Simulation summary

When LuPd2Ag (P4/mmm) is calculated with HSE, the calculated band gap is 0.00 eV.
We ran LDA (VWN) on Bi$_{2}$S$_{2}$Se (#160) and found that its calculated band gap is 0.49 eV.
We ran GLLB-SC on chalcopyrite AgGaTe$_{2}$ (+1.2% shear strain between [100] and [001]) and found that its calculated band gap is 0.80 eV. In the lab, unstrained AgGaTe2 (chalcopyrite, I-42d) shows a band gap of 1.32 eV (300 K).
When AlNbO4 (Cmmm) is calculated with GGA-PBEsol, the calculated band gap is 1.45 eV.
When Mo3W (Pm-3n) is calculated with HSEsol+SOC, the calculated band gap is 0.00 eV.
When Hf$_{3}$Ag (#123) is calculated with HSE, the calculated band gap is 0.00 eV.
We ran HSE on KTlO$_{2}$ (#166) and found that its calculated band gap is 2.11 eV.
When ordered Mg$_{0.5}$Zn$_{0.5}$Se (#160) (+3% biaxial strain in the (0001) plane) is calculated with SOGGA11-X, the calculated band gap is 4.12 eV.
We ran evGW0@PBEsol on Sc$_{2}$S$_{2}$Te (#71) (+3% biaxial strain in the (100) plane) and found that its calculated band gap is 2.04 eV.
We ran DD-r2SCANH on AgSc$_{2}$AsSe$_{2}$ (#119) (+3% uniaxial strain along [100], other dimensions held) and found that its calculated band gap is 2.16 eV.
When triclinic BeAg2SnTeSe3 (P1, No. 1) is calculated with r2SCAN+D3(BJ), the calculated band gap is 0.84 eV.
When tetragonal KRb4CuO2Se (P4/mmm, No. 123) is calculated with evGW0@r2SCAN, the calculated band gap is 2.53 eV.
We ran HSEsol on CaZrN$_{2}$ (#166) and found that its calculated band gap is 1.33 eV.
When Na$_{2}$Pb$_{2}$S$_{3}$ (#12) is calculated with HSE, the calculated band gap is 1.94 eV.
We ran SG4 on NbTi$_{2}$C$_{2}$ (#166) and found that its calculated band gap is 0.00 eV.
When ordered Ta$_{1.5}$Nb$_{0.5}$Cr (#123) is calculated with HSE, the calculated band gap is 0.00 eV.